First-principles data

1. MgYIn (#189), Zn substitutional on Mg, 11.1% Zn: TASK mean density of states in a window of roughly ±0.4 eV centred on E_F 0.179 states/eV per atom
2. Sr5Ag2In (Fmmm), neutral Sr vacancy (4-fold site), 32-atom cell: r2SCAN mean outward relaxation of the nearest neighbours around the defect 0.167 Å, greatest distance moved by any host atom 0.230 Å
3. Pd₅In₂Ge (#55), Zn substitutional on In, 1 in 8: HSE06 substitution energy 0.14 eV
4. RhCo (#12): MACE-MPA-0 (machine-learned potential) formation energy from the elements 0.06 eV/atom